First-principles data

With ωB97X-D3(BJ), we obtain for the transition state of the gas-phase abstraction Ru(C2H5)Cp(CO)2 + H → Ru(C2H4)Cp(CO)2 + H2 (on the doublet potential energy surface) an unsigned imaginary frequency νi of 1440 cm-1, a net charge of the first reactant fragment from Hirshfeld population analysis of 0.06 e and a summed atomic spin populations Σρ_spin of the reactant 1 fragment of 0.55. With CCSD(T)//ωB97X-D3(BJ), we obtain for H atom loss from gaseous AlH(OH₂) to form Al(OH₂) (remark: not checked against measurements; a structure keeps a stray imaginary mode) a bond dissociation energy (BDE) at 0 K of 3.11 eV. With PBE0-D3(BJ)//ωB97X-D3(BJ), we obtain for the appearance of F⁺ from gaseous WF₂Cl₃ under electron impact (co-products: WFCl₃ + 2 e⁻) (remark: not checked against measurements) a thermochemical reaction threshold ΔE(0 K) of 21.93 eV. With LAK + Boltzmann transport with a constant mean free path, we obtain for GaHfNi [P6̄2m] (r²SCAN geometry) (remark: the same calculation in r2SCAN missed its lab check; may not be converged; so anisotropic that a polycrystal's value can lie far from the mean; numerically unsure, as it hardly conducts in one direction) a normal Hall coefficient at 295 K (low field along a, negative for n-type conduction) of 1.15 ×10⁻¹⁰ m³/C, a low-field ordinary RH (295 K, H ∥ c) of 92.1 ×10⁻¹⁰ m³/C and a 295 K ordinary Hall coeff. (low field, avg. over directions, − for electrons, + for holes) of 31.5 ×10⁻¹⁰ m³/C. With rev-vdW-DF2 with spin-orbit coupling, we obtain for a 5-layer stack of WS2 in AbA BcB CbC BaB AcA stacking (site order: bottom to top, uppercase = anion) (remark: not checked against measurements) an E_CBM(0.53 Γ→K) − E_vac (top side) of -4.473 eV, a fraction of the CBM state localized on layer 1 from the bottom of 40 %, a fraction of the CBM state localized on layer 2 from the bottom of 44 %, a fraction of the CBM state localized on layer 3 from the bottom of 13 %, a fraction of the CBM state localized on layer 4 from the bottom of 3 % and a fraction of the CBM state localized on layer 5 from the bottom of 0.00 %. With HISS, we obtain for tungsten on the indium site near the interface of a-Al₂O₃ on a-In₃GaZn₂O₈ (0.3 Å deep in a-In₃GaZn₂O₈, measured from interface 1) (remark: one site in one model; shallow levels aren't counted) a charge state stable throughout the band gap of amorphous In₃GaZn₂O₈ of 3 e. With HSE06 (relaxed in HSE06), we obtain for one F atom replacing one O atom in a-InGaZnO₄ cooled at a rate of 270 K ps⁻¹ (n-type limit (EF at the CBM), references ½F₂ and ½O₂) (remark: a learned potential made the glass; not checked against measurements; some of its traps are shallow in r2SCAN, and may ionise in a larger cell) a site-to-site variation (standard deviation) of ΔHf for the defect with charge -1 of 0.44 eV. Calculations on Cu(Zr) in baddeleyite (zirconia) (charge -2, spin 1/2, about C1 symmetry, nucleus: Cu with 4 O at 1.91 to 2.10 Å, part of the defect and with the most spin) with PBEsol on HSE06 geometries yield a Voronoi spin population of the atom of 0.590 electrons.